Q: What does DFT (PBEsol) give for fcc Ir (space group Fm-3m)?
A: The Poisson's ratio from the Hill-averaged bulk and shear moduli is 0.242, the polycrystalline longitudinal elastic wave velocity vl is 5.619 km s⁻¹, the transverse sound velocity vt of the polycrystalline aggregate is 3.277 km s⁻¹ and the ΘD (elastic) is 448.1 K.
In the lab, it shows a Poisson's ratio of 0.26 (fcc, 293 K), a longitudinal speed of sound of 5285 m/s (polycrystal, 293 K), a transverse speed of sound of 3.05 km/s (fcc) and a Debye temperature of 425 K (fcc, 0 K).

Q: What does DFT (PBEsol) give for the (11-20) facet of BiAu2In (space group No. 187) (6.6 Å film)?
A: The computed bandgap energy is 0.0 eV.

Task: estimate the PBE0@PBE result for the (110) facet of cubic GaP (5.8 Å film).
Answer: computed minimum direct band gap 2.225 eV
Experimentally, bulk GaP (zincblende, F-43m) has a smallest direct gap of 2.78 eV (300 K).

Task: estimate the r2SCAN meta-GGA result for molybdenum substituting for zirconium (site 2 of 2) in TiZr2HfN4 (space group No. 10) (1 in 8).
Answer: density of states N(E) averaged over approximately EF ± 0.4 eV 0.345 states/eV per atom

Task: estimate the DFT (PBE) result for AlAu2Mg (space group No. 194).
Answer: volume 18 Å³/atom

Q: What does AM05 give for ReHgO3 (space group No. 221)?
A: The density of states N(E) averaged over approximately EF ± 0.4 eV is 0.529 states/eV per atom.

Task: estimate the DFT (PBE) result for As substituting for Bi (site 6 of 6) in GaAlBi2 (space group P1) (1 in 12).
Answer: substitution energy E_sub -0.7 eV

Q: What does DFT-LDA give for the (100) facet of In5PAs4 (space group No. 119) (4.3 Å film)?
A: The ionization potential (IP) is 5.2 eV.

Task: estimate the HSE06 hybrid DFT result for the (010) facet of SnS (space group No. 62) (8.0 Å film).
Answer: electron affinity 3.8 eV
When SnS (Pnma) is measured, the electron affinity is 3.65 eV (single crystal, 300 K, XPS and IPES).

Task: estimate the AM05 result for rock-salt TiN (space group Fm-3m) (remark: doubtful: it includes the strain energy of another functional's geometry).
Answer: formation energy per atom -2.0 eV atom⁻¹
As measured, it has a formation enthalpy of -336 kJ/mol, or -1.74 eV/atom (NaCl type, 298 K).

Q: What does DFT (PBE) give for ZrSi5C6 (space group R3)?
A: The computed widest band gap in the vicinity of the Fermi level is 1.114 eV and the computed HOMO-LUMO gap is 1.114 eV.

Task: estimate the DFT (PBEsol) result for selenium substituting for phosphorus in Fe2Li2PAs (space group No. 99) (1 in 4).
Answer: density of states N(E) averaged over approximately EF ± 0.4 eV 0.538 states/eV per atom, total magnetic moment per cell 0.044 Bohr magnetons and maximum local spin moment 0.016 Bohr magnetons

Task: estimate the r2SCAN meta-GGA result for the (100) facet of Pd2SrP2 (space group No. 139) (6.3 Å film).
Answer: mean nearest-neighbor separation 2.479 Å, film thickness (nucleus to nucleus) 4.421 Å and separation of the closest pair of atoms 2.181 Å

Q: What does r2SCAN+D3(BJ) give for BiSbSe2Te (space group R3m)?
A: The CBM effective mass is 0.15 m0.

Task: estimate the SevenNet-l3i5 (machine-learned potential) result for Sb3N5 (space group No. 63).
Answer: formation energy per atom 0.6 eV atom⁻¹

Task: estimate the DFT (PBE) result for Ga2In2Sb3P (space group No. 160) (remark: doubtful).
Answer: Voigt–Reuss–Hill shear modulus 14.73 GPa, VRH-averaged elastic modulus E 39.78 GPa, C11 61.83 GPa, C12 45.40 GPa, C13 24.42 GPa and C33 86.62 GPa